Simulation summary

[r2SCANh] Ca2DyTaO6 [#14] (remark: 4f moments left out): net magnetization = 0.0 Bohr magnetons per atom
[r2SCAN+rVV10] Mg2SnGeAs4 [#82]: net magnetization = 0.0 Bohr magnetons per atom
[r2SCAN+rVV10] Ba2As [#166] (remark: the magnetic order is undecided): net magnetization = 0.3 Bohr magnetons per atom
[DFT-r2SCAN] Pd4Cu3 [C2/m]: net magnetization = 0.0 Bohr magnetons per atom